Calculated properties

| crystal | space group | system | theory | result |
|---|---|---|---|---|
| Al3GaS3Se3 | R3 | - | r2SCAN | C13 48.75 GPa; C33 168.5 GPa; C44 38.43 GPa; Voigt-Reuss-Hill Poisson ratio ν_VRH 0.284; polycrystalline longitudinal elastic wave velocity vl 6.003 km s⁻¹; polycrystalline shear wave velocity 3.296 km s⁻¹ |
| IrRh₃ | I4/mmm | - | PBEsol | electronic density of states near the Fermi level (within about 0.2 eV) 1.153 states/eV per atom; Fermi-surface average of vF 5.029 10⁵ m/s; orientationally averaged unscreened plasma frequency 8.792 eV; intraband plasma frequency ωp (E ∥ ab) 8.967 eV; Drude ħω_p (c-axis component) 8.431 eV; (ρλ)_avg over directions 4.073 10⁻¹⁶ Ω m² |
| HfSe | P63/mmc | on the lattice of TiSe | r2SCAN | electronic density of states near the Fermi level (within about 0.2 eV) 0.378 states/eV per atom; Fermi-surface average of vF 4.420 10⁵ m/s |
| AlBAs₂ | P4̄m2 | +1% (001) biaxial strain | r2SCAN | εzz (z normal to the (001) plane) -0.625 % |
| CuAlSTe | Cc | +1% biaxial strain in the (001) plane | PET-OMAD-S+D3(BJ) (machine-learned potential) | energy relative to the unstrained structure 0.825 meV per atom; mean in-plane stress σ∥ (positive = tensile) 0.630 GPa |
| BaCd₂Ge₂ | I4/mmm | - | r2SCAN | theoretical Eg 0.0 eV |
| ZnNiP | P4/nmm | - | LDA | theoretical Eg 0.0 eV |
| BaIr₂As₂ | I4/mmm | - | rev-vdW-DF2 | electronic density of states near the Fermi level (within about 0.2 eV) 0.555 states/eV per atom |